Ni2InGa2 (P-3m1) / r2SCAN+rVV10 / density of states within about 0.2 eV of the Fermi level: 0.298 states/eV per atom
Mg-La-Ag compound Mg4La5Ag (P4/mmm, #123) / hybrid DFT (HSE06) / density of states within about 0.4 eV of the Fermi level: 0.844 states/eV per atom
Sc-Ga-Bi compound Sc10Ga3Bi3 (P-62m, #189), neutral scandium-on-bismuth antisite (ScBi), 32-atom supercell, elemental reference states / r2SCAN+SOC (remark: doubtful: it includes the strain energy of another functional's geometry) / formation energy: 3.05 eV
FeGeOSe (Pca21), sheet, 2 layers / HSEsol (remark: not the ground state; doubtful: the cells may differ in a second way, such as a distortion that only some of them made, so their differences needn't come from the stated change) / calculated band gap: 1.27 eV